Computed values

SrNiSiN [P4/nmm, no. 129] by r²SCAN -> mean Bader basin volume (Sr) 16.9 Å³, mean Bader basin volume (Ni) 15.0 Å³, mean Bader basin volume (Si) 11.8 Å³, mean Bader basin volume (N) 18.3 Å³
LaHf4Se8 [R-3m] by r2SCAN+rVV10 -> mean Bader basin volume (La) 22.0 Å³, mean Bader basin volume (Hf) 13.7 Å³, mean Bader basin volume (Se) 32.7 Å³
La3CdAlS7 [P63] by r²SCAN -> mean Bader basin volume (La) 21.0 Å³, mean Bader basin volume (Cd) 15.3 Å³, mean Bader basin volume (Al) 5.0 Å³, mean Bader basin volume (S) 28.5 Å³
LaAg₄ZnAl₂ [R-3m, no. 166] by r²SCAN -> mean Bader basin volume (La) 23.9 Å³, mean Bader basin volume (Ag) 23.1 Å³, mean Bader basin volume (Zn) 12.9 Å³, mean Bader basin volume (Al) 13.8 Å³